Q: What does LDA on r2SCAN+rVV10 geometries give for a Pca2_1 Hf<sub>0.5</sub>Zr<sub>0.5</sub>O<sub>2</sub> (001) slab in vacuum (6 cation layers) (polar axis c, Hf and Zr in alternate planes, with 2 × (OH⁻ added on the positive face and H⁺ added on the negative face) per 26 Å² cell, faces named by its polarization as cut) (remark: not checked against measurements; the film left that phase as it relaxed, and what it became depends on the search; rough, as the bare film leaves this phase)?
A: The formation energy per pair of surface charges from the clean film and H<sub>2</sub>O (negative when energetically favoured) is -2.508 eV.

Task: estimate the r2SCAN+rVV10 result for a Pca2_1 HfO<sub>2</sub> (010) slab in vacuum (6 cation layers) (polar axis c, with 1 × (O added as a peroxide) on each face per 26 Å² cell) (remark: not checked against measurements; the bare film is only metastable).
Answer: surface peroxide formation energy E<sub>f</sub> per extra O atom (bare slab reference, O<sub>2</sub> reservoir, negative if favorable) 0.021 eV and IE shift vs. bare film (from bulk E<sub>v</sub>, avg. of both faces) -0.03 eV

Q: What does r2SCAN+rVV10 give for a Pca2_1 ZrO<sub>2</sub> (100) slab in vacuum (6 cation layers) (polar axis c, with 2 × (O added as a peroxide) on each face per 26 Å² cell) (remark: not checked against measurements; the bare film is only metastable)?
A: The surface peroxide formation energy E<sub>f</sub> per extra O atom (bare slab reference, O<sub>2</sub> reservoir, negative if favorable) is 0.302 eV and the IE shift vs. bare film (from bulk E<sub>v</sub>, avg. of both faces) is 1.22 eV.